DFT results

Formula	Space group	System	Functional	Remark	Result
MgZn4SeTe4	Cm	-	r²SCAN	-	hole mass (harmonic mean over directions) 0.284 m_e
lead zinc telluride PbZnTe2	P3m1	isolated sheet, 1 monolayer	rVV10	-	hole mass (harmonic mean over directions) 1.147 m_e
In3Al2P3Sb2	Cm	-	r2SCAN+rVV10+SOC	doubtful	hole mass (harmonic mean over directions) 0.178 m_e
strontium magnesium selenide SrMg5Se6	C2/m	-	SCAN+rVV10	-	hole mass (harmonic mean over directions) 0.416 m_e
cesium potassium scandium telluride CsK3Sc4Te8	Imm2	-	PBEsol	-	hole mass (harmonic mean over directions) 0.309 m_e; energy of mixing from CsScTe2 and KScTe2 in the P63/mmc structure 4.522 meV/atom
MgAg2SiS4	I-42m	-	r²SCAN	-	hole mass (harmonic mean over directions) 1.154 m_e
Ge3C5	Cm	-	AM05	-	hole mass (harmonic mean over directions) 0.470 m_e
Au3VSe4	P-43m	-	PBEsol	-	hole mass (harmonic mean over directions) 0.379 m_e
BeCdGe2As4	I-4	-	LDA	doubtful: the gap is so narrow that the bands may be inverted	hole mass (harmonic mean over directions) 0.053 m_e
BaSnS3	C2/m	-	WC	-	hole mass (harmonic mean over directions) 1.145 m_e; highest zone-centre vibration of the computed cell 368.8 cm⁻¹
BaCa4Te5	C2/m	-	r²SCAN	-	hole mass (harmonic mean over directions) 0.369 m_e
ordered K0.2Na0.8I	I4/mmm	-	PBEsol	-	hole mass (harmonic mean over directions) 0.872 m_e
PdPt3O2Cl4	C2/m	-	HSE06	-	hole mass (harmonic mean over directions) 1.484 m_e; energy of mixing from Pd2OCl2 and Pt2OCl2 in the I41/amd structure -1.315 meV/atom
Zn3SiGe2P6	C2	-	optB86b-vdW	-	hole mass (harmonic mean over directions) 0.196 m_e
Pb3Hg3SeTe2S3	Cm	-	r²SCAN	doubtful	hole mass (harmonic mean over directions) 0.753 m_e
SrAu2SnSe3S	P1	-	PBEsol	-	hole mass (harmonic mean over directions) 0.516 m_e
ScSbSe2Te	Cm	isolated sheet, 1 monolayer	r2SCAN+D3(BJ)	-	hole mass (harmonic mean over directions) 0.476 m_e
CsRbK2Pt2Te4	C2	-	PBEsol	doubtful	hole mass (harmonic mean over directions) 0.899 m_e
ordered TiSe0.5S2.5	Pm	-	rev-vdW-DF2	doubtful: the gap is so narrow that the bands may be inverted	hole mass (harmonic mean over directions) 0.535 m_e
Sc5CuSe5S3	Cm	-	r²SCAN	-	hole mass (harmonic mean over directions) 0.897 m_e; energy of mixing from Sc5CuS8 and Sc5CuSe8 in the F-43m structure 0.894 meV/atom
radium gallium bromide RaGa2Br6	R3	-	rev-vdW-DF2	-	hole mass (harmonic mean over directions) 2.369 m_e
indium aluminum telluride InAlTe3	P21/c	-	r2SCAN+D4	-	hole mass (harmonic mean over directions) 0.661 m_e
Cd3SSeTe	P63mc	-	r²SCAN	-	hole mass (harmonic mean over directions) 0.336 m_e
ordered Mg0.5Hg0.5I	R-3m	-	PBEsol	-	hole mass (harmonic mean over directions) 1.359 m_e; elastic constant C11 28.23 GPa; elastic constant C12 7.22 GPa; elastic constant C13 0.57 GPa; elastic constant C33 8.23 GPa
AgBi3O4Br2	Amm2	-	PBEsol	doubtful	hole mass (harmonic mean over directions) 3.594 m_e
Cd4ZnTe5	Cm	-	r²SCAN	-	hole mass (harmonic mean over directions) 0.213 m_e
Mg2Zn3S4Se	Imm2	-	r²SCAN	doubtful	hole mass (harmonic mean over directions) 0.565 m_e
B4PAs2Sb	Cm	-	r²SCAN	-	hole mass (harmonic mean over directions) 0.236 m_e
Ag6AsPO6	R3	-	r²SCAN	-	hole mass (harmonic mean over directions) 0.838 m_e; energy of mixing from Ag3AsO3 and Ag3PO3 in the R3c structure 7.134 meV/atom
calcium hafnium oxide Ca2Hf3O8	C2/m	-	r²SCAN	doubtful: two programs disagree under PBEsol	hole mass (harmonic mean over directions) 2.017 m_e
Zn6Te5Se	I222	-	r²SCAN	-	hole mass (harmonic mean over directions) 0.336 m_e; median energy of the optical transitions 4.008 eV; energy of mixing from ZnTe and ZnSe in the P6422 structure 10.09 meV/atom
HfPt2S3Se3	Cm	-	optB86b-vdW	-	hole mass (harmonic mean over directions) 0.300 m_e